Crystal; Space group; System; Method; Remark; Result
CaNi2Ga2; -; film, in (100) orientation,, thickness ≈ 8 Å, Eu substituted for the outermost Ca; HISS; -; magnetization M 0.8 μB/atom
SrPd2Ge2(100); I4/mmm, no. 139; 8.7 Å slab; r2SCAN+rVV10; -; DOS near E_F (about ±0.2 eV) 0.542 states/eV per atom
ordered Ba0.8Sr0.2Zn; P4/mmm, no. 123; -; PET-OMAD-S (machine-learned potential); -; "isotropic shear modulus μ (Hill approximation) 17.11 GPa; aggregate Young's modulus Y (VRH) 41.65 GPa; elastic stiffness c11 43.75 GPa; elastic stiffness c12 15.23 GPa; elastic stiffness c13 14.68 GPa; elastic stiffness c33 44.08 GPa"
Ga2BAs3; I-4m2; (100) surface, 3.8 Å film; LDA; -; electron affinity (EA) 4.0 eV
NiAuSn6; R-3, no. 148; -; r2SCAN+rVV10; -; cell volume per atom 24 Å³ per atom
Rb2VF4; I4/mmm, no. 139; neutral vacancy on the F sublattice (next to 1 V), 28-site supercell; HSE06; -; "computed largest eigenvalue gap in the neighborhood of the Fermi level 1.553 eV; computed HOMO-LUMO energy gap ΔE_HL 1.553 eV; total spin magnetic moment of the cell 1 Bohr magnetons; max. atomic spin moment m_s 2.522 Bohr magnetons"
SnHgSe2; R3m; sheet, 3 layers; rev-vdW-DF2; doubtful; E_vac − E_F 4.6 eV
Ga2AsSb; P21; (100) surface, 11.4 Å film; HISS+SOC; -; DOS near E_F (about ±0.2 eV) 0.165 states/eV per atom
Mg5Pt6In; Immm, no. 71; -; SevenNet-l3i5 (machine-learned potential); -; heat of formation -0.8 eV per atom
W9Tl2Si16; C2, no. 5; dopant pair: middle; SCAN+rVV10; doubtful: it includes the strain energy of another functional's geometry; pair association energy (negative favors association) -0.463 eV
Mg6NiO8; Fm-3m, no. 225; neutral interstitial Li atom, 60-site supercell; PBEsol; doubtful; computed largest eigenvalue gap in the neighborhood of the Fermi level 0.408 eV
V3W; Fm-3m, no. 225; -; r²SCAN; -; "unit cell dimension a 6.058 Å; calculated density 10.06 g/cm³; mean nearest-neighbour distance 2.623 Å; min. internuclear distance 2.623 Å"
CaCu2Al2; I4/mmm, no. 139; neutral vacancy on the Al sublattice (4-fold site), 30-site supercell; PBEsol; -; DOS near E_F (about ±0.4 eV) 0.491 states/eV per atom
ordered Sn0.1Ge0.2Si0.7; P1, no. 1; neutral vacancy on the Si sublattice (site 6 of 7), 30-atom cell, chemical potentials of the pure elements; SevenNet-0 (machine-learned potential); -; energy of formation 1.1 eV
Ga8NP7; R3; neutral Ga vacancy (site 4 of 4), 32-atom cell, from the pure elements; PET-OMAD-S (machine-learned potential); -; energy of formation 3.4 eV
NdAlGe2; P-3m1, no. 164; -; MACE-MPA-0 (machine-learned potential); -; "isotropic shear modulus μ (Hill approximation) 21.39 GPa; aggregate Young's modulus Y (VRH) 58.20 GPa; elastic stiffness c11 94.25 GPa; elastic stiffness c12 65.19 GPa; elastic stiffness c13 49.75 GPa; elastic stiffness c33 106.5 GPa"
TaPd2(001); I4/mmm, no. 139; 16.7 Å slab; HSE06; doubtful: it includes the strain energy of another functional's geometry; γ_surf 2.2 J/m^2
potassium azide(10-10); R-3m, no. 166; 10.7 Å slab; PBEsol+D3(BJ); -; computed min. direct gap 2.022 eV
La2Cu2O5(100); C2/m, no. 12; 12.2 Å slab; OFR2; -; DOS near E_F (about ±0.2 eV) 0.278 states/eV per atom
La3Ir8In; Cm, no. 8; Ir-site Au (site 2 of 4), 1/24 substitution; r²SCAN; -; substitutional energy -0.3 eV
Ti4W4C5; R3m, no. 160; C-site P (site 2 of 3), 1/10 substitution; r²SCAN; -; substitutional energy 2.0 eV
Ti8In(100); I4/mmm, no. 139; 8.9 Å slab; HSE06; doubtful: it includes the strain energy of another functional's geometry; γ_surf 2.3 J/m^2
wurtzite CdO; P63mc; (11-20) surface, 14.5 Å film; MS-PBEl; -; electron affinity (EA) 5.0 eV
BaCuCoF6; C2, no. 5; -; r²SCAN; -; computed band-gap energy 0.3 eV
K2TlPO4(100); Imm2, no. 44; 5.7 Å slab; PBEsol; -; E_vac − E_VBM 3.2 eV
RhNi3(100); I4/mmm, no. 139; 7.1 Å slab; PBEsol; -; E_vac − E_F 5.1 eV
α-Sr2VO4(100); -; 9.4 Å slab; MACE-MPA-0 (machine-learned potential); -; γ_surf 0.9 J/m^2
Nb5IrRh4(110); P4/mmm, no. 123; 6.0 Å slab; r²SCAN; -; computed band-gap energy 0.0 eV
V3Mo(010); Cmcm, no. 63; 8.4 Å slab; HSE06; doubtful: it includes the strain energy of another functional's geometry; γ_surf 2.8 J/m^2
Co2PdNi; I-4m2, no. 119; -; PBEsol; without LO-TO splitting; highest Γ-point phonon frequency 259 1/cm
W3SnS4Se4; Pm, no. 6; S-site Cl (site 1 of 4), 1/8 substitution; r²SCAN; doubtful: it includes the strain energy of another functional's geometry; substitutional energy 1.0 eV
MnNi2Zn(100); I4/mmm, no. 139; 3.7 Å slab; HSE12s; -; magnetization M 1.5 μB/atom